{"formula": "zinc monoxide", "case": "nickel-for-zinc substitution (Ni_Zn), charge 0, spin 1, about Cs symmetry, nucleus: Ni with 4 O at 1.96 to 1.99 Å, part of the defect and with the most spin", "xc": "HSE", "remark": "not checked against measurements", "quadrupole coupling eQVzz/h of ⁶¹Ni [MHz]": -30.4, "field-gradient asymmetry η": 0.30}
{"formula": "orthorhombic disilicon dinitride oxide", "sg": "Cmc2₁, No. 36", "case": "nickel-for-silicon substitution (Ni_Si), charge -2, spin 1, about C1 symmetry, nucleus: Ni with 1 O at 1.88 Å and 3 N at 1.93 to 1.96 Å, part of the defect and with the most spin", "xc": "PBEsol on HSE06 geometries", "remark": "not checked against measurements; the sign means little, as η is near 1", "quadrupole coupling eQVzz/h of ⁶¹Ni [MHz]": 32.2}
{"formula": "tetragonal germanium(IV) oxide", "case": "nickel-for-germanium substitution (Ni_Ge), charge -1, spin 1/2, about D2h symmetry, nucleus: Ni with 6 O at 1.88 to 2.00 Å, part of the defect and with the most spin", "xc": "DD-PBE0 on HSE06 geometries", "remark": "not checked against measurements", "quadrupole coupling eQVzz/h of ⁶¹Ni [MHz]": -58.6}